Simulation summary

Within a mean-field microkinetic model on r²SCAN+rVV10//rev-vdW-DF2 (worse than guessing on published processes), thermal ALD of TiSi2 on Si-terminated C54-TiSi2(111) from Ti(C6H6)2, then SiHCl3, then H2 (doses: 10 Pa for 2 s then 100 Pa for 10 s then 100 Pa for 10 s, with 5 s purges) (remark: this model missed its lab check; the model has no sink for the precursor's carbon, so any that stays limits growth; saturation is unsure, as dense layers rebuild the surface; etching, with solid SiC favoured; that may be false, as this functional puts deposition too far uphill; the amount may depend on the film's assumed reach) is found to have a net growth per cycle (GPC) of Si at 400 °C of -10 atoms/nm² and a net growth per cycle (GPC) of Ti at 400 °C of -5.0 atoms/nm². Within a mean-field microkinetic model on r²SCAN+rVV10//rev-vdW-DF2 (worse than guessing on published processes), thermal ALD of WSi2 on Si-terminated tetragonal WSi2(112) from WO2Cl2, then SiH4 (doses: 10 Pa for 2 s then 100 Pa for 10 s, with 5 s purges) (remark: this model missed its lab check; some by-products' volatility is assumed; saturation is unsure, as dense layers rebuild the surface; no growth of WSi2, with solid SiO2 favoured; that may be false, as this functional puts deposition too far uphill; not yet steady) is found to have a net growth per cycle (GPC) of Si at 200 °C of 0.018 atoms/nm² and a net growth per cycle (GPC) of W at 200 °C of 0.00 atoms/nm². thermally driven ALD of TaSi$_2$ on Si-terminated TaSi$_2$(10$\bar{1}$2) with (η⁵-C5H5)Ta(CO)4 in the first half-cycle and SiH$_2$I$_2$ in the second (doses: 10 Pa for 2 s then 100 Pa for 10 s, with 5 s purges) was studied in a mean-field microkinetic model on rev-vdW-DF2 (worse than guessing on published processes) (remark: this model missed its lab check; the model has no sink for the precursor's carbon, so any that stays limits growth; saturation is unsure, as dense layers rebuild the surface; no growth of TaSi2, with solid SiC favoured; that may be false, as this functional puts deposition too far uphill), where its net growth per cycle (GPC) of Si at 400 °C equals 0.00 atoms/nm² and its net growth per cycle (GPC) of Ta at 400 °C equals 0.00 atoms/nm².